First-principles data

ordered LaZn₀.₅Hg₀.₅HfAs₃ (space group Pm) was studied in PET-OMat-S (machine-learned potential) (remark: doubtful: the cell and its end members may not have kept one structure), where its LaZnHfAs₃–LaHgHfAs₃ mixing energy (P21/m endmembers as reference) equals 15.68 meV atom⁻¹.